First-principles data

Task: estimate the DFT-PBEsol result for HfSiCSn (R3m).
Answer: calculated E$_{gap}$ 0.00 eV

Task: estimate the vdW-DF3-opt1 result for Rb$_2$AgF$_3$ (Immm).
Answer: calculated E$_{gap}$ 2.07 eV

Q: What does PBEsol+DMFT give for LaCoNiP2 (I-4m2) (+1% biaxial strain in the (001) plane)?
A: The calculated E$_{gap}$ is 0.00 eV.

Q: What does DFT-HSE06 give for Be$_4$ZnCd$_3$Se$_8$ (P1)?
A: The calculated E$_{gap}$ is 3.00 eV.

Task: estimate the DFT-HSE06 result for Ni4TeS3 (Pm) (+0.75% uniaxial strain along [100]).
Answer: calculated E$_{gap}$ 0.00 eV

Task: estimate the TPSS result for CrB-type NiB.
Answer: calculated E$_{gap}$ 0.00 eV
In the lab, it shows a band gap of 0 eV (metallic, no gap).

Task: estimate the DFT-r2SCAN result for ordered Sn$_{0.6}$Ge$_{0.2}$Si$_{0.2}$ (R3m) (strained +5.4% in shear between [1$\bar{1}$00] and [0001]).
Answer: calculated E$_{gap}$ 0.00 eV

Q: What does DFT-PBEsol give for ScCuAl$_2$ (P4/mmm)?
A: The calculated E$_{gap}$ is 0.00 eV.

Task: estimate the DFT-HSE06 result for MgCd$_2$ZnS$_4$ (Pm).
Answer: calculated E$_{gap}$ 2.86 eV

Q: What does DFT-HSE06 give for Tl$_2$Na$_2$TiTe$_4$ (C222) (using the Cs$_2$Na$_2$TiTe$_4$ cell parameters)?
A: The calculated E$_{gap}$ is 2.01 eV.

Task: estimate the HISS result for Mo$_3$S$_2$SeTe$_3$ (Cm) (at a pressure of 6 GPa).
Answer: calculated E$_{gap}$ 0.85 eV

Q: What does DFT-HSE06 give for Ge2O3 (P21/c)?
A: The calculated E$_{gap}$ is 2.97 eV.